When TiIrSi2 [Pmn21, no. 31] is calculated with DFT-PBEsol, the cell volume per atom is 13.9 A^3/atom. We ran DFT-PBEsol on Sc3InSi4O14 [C2, no. 5] and found that its cell volume per atom is 11.6 A^3/atom.